C8H12FN7O3 (space group P-1)
functional: hybrid DFT (HSE06)
calculated E_gap: 4.08 eV

MgRhPdAl (space group F-43m, cubic)
functional: DFT (r2SCAN)
ε2^inter(0.5 eV): 56
ε2^inter(0.75 eV): 27
ε2^inter(1 eV): 19
ε2^inter(1.25 eV): 16
ε2^inter(1.5 eV): 15
ε2^inter(2 eV): 13

BaMgAlSn2 (space group I-4m2, tetragonal)
functional: DFT (r2SCAN)
remark: metallic, and in good metals electrons carry most of the heat
bulk-to-shear modulus ratio: 2.41
compressional wave velocity: 3.63 km s⁻¹
shear sound velocity: 1.88 km s⁻¹
Debye-averaged speed of sound: 2.10 km s⁻¹
Debye temperature θD: 205 K
minimum lattice thermal conductivity κ_min: 0.44 W/m-K

sodalite-type Cd4Al6O12Te
functional: DFT (r2SCAN)
ΔE_hull: 0.0 meV per atom
cohesion energy: 5.25 eV per atom
mass density: 4.27 g/cm³
formation energy with SOC: -2.548 eV per atom

Zr3Mn2Ag (space group P4/mmm, tetragonal)
functional: DFT (r2SCAN)
ε2^inter(0.5 eV): 48
ε2^inter(0.75 eV): 35
ε2^inter(1 eV): 30
ε2^inter(1.25 eV): 24
ε2^inter(1.5 eV): 24
ε2^inter(2 eV): 19

ordered LaGe1.5Si0.5 (space group Pmm2, orthorhombic)
functional: DFT (r2SCAN)
Drude plasma energy ħΩ_p: 4.67 eV
rms band velocity at the Fermi level: 6.02 ×10⁵ m/s
product of electrical resistivity ρ and carrier mean free path λ: 15.0 ×10⁻¹⁶ Ω m²
min. plasma freq.: 3.29 eV
largest principal value of ωp: 5.89 eV
ρλ product along the best axis: 10.5 ×10⁻¹⁶ Ω m²

double perovskite Sr2FeSbO6 (space group P21/c, monoclinic)
functional: r²SCAN+U
effective mass of holes along c*: 0.64 mₑ
effective mass of holes in the a direction: 1.3 mₑ
hole eff. mass (b direction): 1.3 mₑ

CrRh3Ga2 (space group P-3m1, trigonal)
functional: DFT (r2SCAN)
average net Bader charge per Cr atom: 0.97 e
average net Bader charge per Rh atom: -0.71 e
average net Bader charge per Ga atom: 0.58 e

HfTaNb2 (space group P4/mmm, tetragonal)
functional: DFT (r2SCAN)
elastic stiffness constant C11: 224 GPa
elastic stiffness constant C12: 109 GPa
elastic stiffness constant C13: 125 GPa
elastic stiffness constant C33: 199 GPa
elastic stiffness constant C44: 35.8 GPa
elastic stiffness constant C66: 40.2 GPa

Nb2VZn (space group P4/mmm, tetragonal)
functional: DFT (r2SCAN)
bare Drude plasma energy: 4.73 eV
smallest principal value of unscreened ħω_p: 4.27 eV
ħω of the lowest plasmon: 18.32 eV
plasmonic quality factor −ε1/ε2 at 633 nm: 0.00
solar absorptance αs (opaque): 39 %
light transmittance τv of a 10 nm layer: 18 %

CoNb3Te8 (space group P-6m2, hexagonal)
functional: r²SCAN+rVV10
Drude plasma energy ħΩ_p: 2.13 eV
rms band velocity at the Fermi level: 3.12 ×10⁵ m/s
product of electrical resistivity ρ and carrier mean free path λ: 36.6 ×10⁻¹⁶ Ω m²
min. plasma freq.: 0.72 eV
largest principal value of ωp: 2.56 eV
ρλ product along the best axis: 25.3 ×10⁻¹⁶ Ω m²

Ba3SrAu (space group Pm-3m, cubic)
functional: DFT (r2SCAN)
nearest-neighbour bond length d(Ba–Au): 3.26 Å
nearest-neighbour bond length d(Ba–Sr): 4.61 Å